First-principles data

compound	symmetry	case	measured	method	remark	result
B1 Sb2 Sc1	P3m1	-	-	GGA-PBEsol	-	electronic DOS g(E_F) 0.847 states/eV per atom; average v_F 2.355 10⁵ m/s
Bi1 S6 Sb3	R3m	-	-	SevenNet-l3i5 (machine-learned potential)	doubtful: it includes the strain energy of another functional's geometry	formation energy from the elements -0.23 eV/atom
ordered Cd0.75Zn0.25Se	P3m1	under +1.5% shear between [11-20] and [1-100]	-	WC	-	conduction-band effective mass 0.07 m0
Au1 Mn2 Ni1 Sb2	R3m	biaxial ε_∥ = -1%, (0001) plane	-	PET-OMat-S (machine-learned potential)	-	average volume per atom 19.5 Å^3/atom
As	Im-3m	-	As (gray arsenic (α), R-3m): density = 5.73 g/cm³	PBE+D3(BJ)	-	ρ 6.847 g cm⁻³; mean nearest-neighbor separation 2.869 Å; a 3.312 Å; minimum distance from As to any other atom 2.869 Å
4H-Si	P63/mmc	-	Si (Fd-3m): smallest direct gap = 3.37 eV (298 K)	GGA-PBE	-	calculated lowest direct band-gap energy E_dir 1.228 eV
S1 Se3 Sn1 Zr1	-	2D sheet	-	HSE06 hybrid DFT	-	ionization potential (IP) 6.49 eV
TlInN2	P3m1	+1% biaxial strain in the (10-10) plane	-	PET-MAD-S 1.6 (machine-learned potential)	-	E(ε) − E(0) 2.001 meV per atom; ⟨σ_∥⟩ (tension positive) 1.873 GPa
Ge2 Hf1 O8 Si1	P3m1	-	-	GGA-PBEsol	-	conduction-band effective mass 0.53 m0
ordered Hf0.75Ti0.25N	R-3m	-	-	vdW-DF-cx	-	formation energy from the elements -2.14 eV/atom
hexagonal VB2	-	-	-	GGA-PBE	-	DOS within ~0.2 eV of E_F 0.412 states/eV per atom; average v_F 4.815 10⁵ m/s; direction-averaged Drude plasma frequency 5.993 eV; ab-plane unscreened plasma frequency 5.691 eV; c-axis Drude plasma frequency 6.555 eV; (ρλ)_avg over directions 7.204 10⁻¹⁶ Ω m²
ordered Mg0.2Hg0.8S	I-4	-	-	HSE06 hybrid DFT	-	calculated lowest direct band-gap energy E_dir 1.156 eV
MoSTe	-	sheet, +2% uniaxial strain along a shortest lattice vector	-	GGA-PBE	doubtful	reciprocal of the direction-averaged inverse hole effective mass 3.324 m0
Al1 As6 B5	Amm2	-	-	GFN1-xTB (tight binding)	-	average volume per atom 17.4 Å^3/atom
K3GdV2O8	P-3m1	-	-	PBE+U	-	net spin moment 0.50 μ_B/atom
PtNi3GeSi3	Pm	-1% uniaxial strain along [100]	-	r2SCAN meta-GGA	-	average volume per atom 13.0 Å^3/atom
Cr2 Se3	R-3	[0001] axis strained uniaxially by +1.5%	-	DFT-LDA	-	net spin moment 0.00 μ_B/atom
Al1 Ga1 O3	R32	-	-	revPBE	-	formation energy from the elements -2.22 eV/atom
Bi3 Ca2 Mg4 Sb1	P3m1	-	-	GGA-PBEsol	-	average volume per atom 29.1 Å^3/atom
rhombohedral KNbO3	R3m	-	-	GGA-PBEsol	-	conduction-band effective mass 0.76 m0
ordered Ge0.25Si0.75O2	C2	[010] axis strained uniaxially by -1.2%	-	GLLB-SC	-	calculated band gap E_g 8.30 eV
ScB5N6	P-6m2	-	-	r²SCAN+D3(BJ)	-	DOS within ~0.4 eV of E_F 0.119 states/eV per atom
FeCo2Ni4Au	Pmm2	-1% biaxial strain in the (100) plane	-	GGA-PBE	-	net spin moment 1.05 μ_B/atom
Ag3 Al3 Cu4	P3m1	-	-	PBE+SOC	doubtful	DOS within ~0.2 eV of E_F 0.219 states/eV per atom